DFT results

| Crystal | System | Functional | Remark | Core-level Mg 2p3/2 binding-energy shift (relative to the substrate's own line) [eV] |
|---|---|---|---|---|
| clean MgO(100) surface | surface Mg atom (bonded to 3 O, and to Cl of the adsorbate; 0.4 Å above the adsorbate-free surface's top heavy atom) beside the adsorbed product of the step TiCl4 → TiCl3* + Cl*, surface concentration Γ = 0.71 nm⁻² | HSE06 ΔSCF on r²SCAN+rVV10 geometries | its lab check passed, but had no case like this; the product may have lower forms | 0.57 |